Compound & Space group & System & Theory & Remark & Result \\
\hline
ZrC & Fm-3m & dissolved Mo, rich limits set by the pure elements or spontaneous vacancies, ignoring other compounds & optB86b-vdW on r2SCAN geometries & the same calculation in r2SCAN missed its lab check; this route is in doubt & equilibrium activation energy for diffusion by the Zr vacancy mechanism, relative to its most stable site (Zr-rich limit) 12.49 eV; C-rich equilibrium activation enthalpy of diffusion via V_Zr, with its most stable site as the zero of energy 11.30 eV \\
ZrB2 & P6/mmm & dissolved Cd, rich limits set by the pure elements or spontaneous vacancies, ignoring other compounds & r2SCAN & this method missed its lab check; may not be converged with the cell's size; this route is in doubt & equilibrium activation energy for diffusion by the Zr vacancy mechanism, relative to its most stable site (Zr-rich limit) 11.16 eV; B-rich equilibrium activation enthalpy of diffusion via V_Zr, with its most stable site as the zero of energy 7.10 eV \\
ZrN & Fm3̄m, No. 225 & Cd impurity, chemical potentials bounded by the elemental phases or spontaneous vacancy formation, competing compounds not considered & RPBE on r2SCAN geometries & the same calculation in r2SCAN missed its lab check & equilibrium activation energy for diffusion by the Zr vacancy mechanism, relative to its most stable site (Zr-rich limit) 5.66 eV; Zr-rich equilibrium activation enthalpy of diffusion via V_N, with its most stable site as the zero of energy 5.03 eV; N-rich equilibrium activation enthalpy of diffusion via V_Zr, with its most stable site as the zero of energy 3.69 eV; equilibrium activation energy for diffusion by the N vacancy mechanism, relative to its most stable site (N-rich limit) 10.94 eV \\
ZrSi₂ & Cmcm, No. 63 & Co impurity, chemical potentials bounded by the elemental phases or spontaneous vacancy formation, competing compounds not considered & optB86b-vdW on r2SCAN geometries & the same calculation in r2SCAN missed its lab check & equilibrium activation energy for diffusion by the Zr vacancy mechanism, relative to its most stable site (Zr-rich limit) 10.54 eV; Zr-rich equilibrium activation enthalpy of diffusion via V_Si, with its most stable site as the zero of energy 2.19 eV; Si-rich equilibrium activation enthalpy of diffusion via V_Zr, with its most stable site as the zero of energy 6.52 eV; equilibrium activation energy for diffusion by the Si vacancy mechanism, relative to its most stable site (Si-rich limit) 4.20 eV \\